DFT results

With r2SCAN, we obtain for CaFeBiHfO6 (R3) (remark: not the ground state) a hole mass (harmonic mean over directions) of 1.835 m_e, a highest zone-centre vibration of the computed cell of 651.8 cm⁻¹, a largest spin moment on one atom of 4.004 μB and an energy of mixing from CaBi2HfO6 and CaFe2HfO6 in the R3 structure of 21.67 meV/atom.